one-shot HSE06 on r²SCAN+rVV10 orbitals and geometries predicts that a free-standing Hf₀.₅Zr₀.₅O₂ slab (parent phase: polar orthorhombic Pca21, orientation: (010), cation layers: 6) (polar axis c, Hf and Zr in alternate planes, with 1 NH3 taken up on each face per 27 Å² cell) (remark: not checked against measurements; the bare film is only metastable) has a binding energy per adsorbed NH₃ relative to the pristine film (negative for favorable binding) of -1.367 eV.
one-shot HSE06 on r²SCAN+rVV10 orbitals and geometries predicts that a t-HfO₂ (112) slab in vacuum (P42/nmc, 8 cation layers) (indexed on a 3.6 × 3.6 × 5.2 Å cell, with 3 × (O replaced by NH) on each face per 36 Å² cell) (remark: not checked against measurements; the bare film is only metastable) has a formation energy per NH replacing one O of the pristine slab, using NH₃ and producing H₂O (negative if favorable) of 0.725 eV.
one-shot HSE06 on r²SCAN+rVV10 orbitals and geometries gives a free-standing ZrO₂ slab (parent phase: polar orthorhombic Pca21, orientation: (101), cation layers: 8) (polar axis c, with 2 × (F⁻ added on the positive face and O replaced by F on the negative face) per 37 Å² cell) (remark: not checked against measurements; includes the effect of the field from its faces' net charge; the bare film is only metastable) a per-pair energy of placing charges on the bare film's surfaces by reaction with HF and elimination of H₂O (negative means energetically favourable) of -2.806 eV.